Computed values

crystal  space group  system  experimental value  method  remark  electron affinity [eV]
MgCd4Se2Te3  R3m  (11-20) facet, 8.9 Å slab  -  LDA  -  4.05
GaAlSeS  P-3m1  nanosheet, number of layers: 1  -  rVV10  doubtful  3.58
Cd6S5Te  C2  (1 0 0) facet, 6.3 Å slab  -  PBEsol  -  4.08
Cs2RbGaF6  Fm-3m  (1 1 0) facet, 9.7 Å slab  -  rev-vdW-DF2  -  2.28
BaSrZnP2  Cmc21  (010) surface, 8.3 Å film  -  r2SCAN  -  1.27
K3OBr  P4/mbm  (1 0 0) facet, 18.2 Å slab  -  HISS  -  0.60
CsHSe  R3m  (11-20) facet, 8.4 Å slab  -  HSE06  -  1.42
Ca2MnBr6  -  neutral point defect Mn_Ca in a sheet, 27-atom supercell  -  HSE12s  -  2.58
Cd6S2Se3Te  P31m  (10-10) facet, 12.9 Å slab  -  PBEsol  -  4.36
MgCd2S3  Cmc2_1  (0 1 0) facet, 7.1 Å slab  -  WC  -  3.78
tetragonal YSF  -  (1 0 0) facet, 9.3 Å slab  -  r2SCAN  -  3.31
SrRhO6I  P312  (11-20) facet, 10.4 Å slab  -  HSE06  -  4.25
KNaGe2As2  -  (11-20) thin film, ca. 8 Å thick, outermost sodium exchanged for indium  -  LDA  -  2.83
In2GaP2Sb  Imm2  (0 1 0) facet, 12.5 Å slab  -  vdW-DF-C09  -  3.73
BaAu2Si  I4_1/amd  (1 1 0) facet, 3.8 Å slab  -  MS-B86bl  -  3.06
Sr2AsCl  R-3m  (11-20) surface, 4.5 Å film  -  r²SCAN+SOC  -  2.11
β-ZnMoO4  -  (0 0 1) facet, 7.3 Å slab  -  r2SCAN  -  5.23
Al2SbBi  -  (110) thin film, ca. 9 Å thick, outermost bismuth exchanged for phosphorus  -  HISS  -  4.01
Zn6S5Te  C2  (1 0 0) facet, 5.8 Å slab  -  vdW-DF3-opt2  -  3.98
BaS3  Aea2  (1 0 0) facet, 10.3 Å slab  -  PBEsol  -  3.26
ScTlGeCl6  P312  (11-20) facet, 13.4 Å slab  -  HSEsol  -  3.00
In3Ga3STe5  -  neutral point defect Te_S in a sheet, 60-atom supercell  -  HSE06  doubtful  3.67
PbSn2S2Se  Cmc2_1  (1 1 0) facet, 17.0 Å slab  -  HSE06  doubtful: the cells may differ in a second way, such as a distortion that only some of them made, so their differences needn't come from the stated change  3.33
KGaH2  Cmcm  (001) surface, 13.5 Å film  -  r2SCAN  -  2.51
RbHgF2Br  P2_1/m  (0 1 0) facet, 7.3 Å slab  -  HSE12s  -  3.19
NiBi2F8  C2/m  nanosheet, number of layers: 1  -  r²SCAN+rVV10  not the ground state  5.00
BaTiO3  C2/m  (0 0 1) facet, 18.1 Å slab  BaTiO3 (phase not stated): electron affinity 3.82 eV (conduction band minimum relative to vacuum)  PBEsol  -  3.19
Ag2RuBr6  -  nanosheet  -  HSE12s  -  6.24
NiMoO4  Cmcm  (110) surface, 9.4 Å film  -  HSE06  -  3.30
ordered WSe1.5Te0.5  -  point defect S_Se (site 1 of 3) in a sheet, S doping level: 8.33%  -  r2SCAN  doubtful  5.20
ZnHfN2  I-42d  (1 1 0) facet, 8.3 Å slab  -  PBEsol  -  2.75
Sc2S3  Fddd  (0 0 1) facet, 21.8 Å slab  -  LDA  -  4.60